1. Os2B3C (space group Pmn21), at 12 GPa: DFT (PBE) volume 8.8 Å^3/atom